Calculated properties

## europium silicide EuSi2 [I41/amd, #141]
PBEsol+SOC results
density of states within about 0.2 eV of the Fermi level: 0.883 states/eV per atom
largest spin moment on one atom: 6.411 μB
largest orbital moment on one atom, in size: 0.333 μB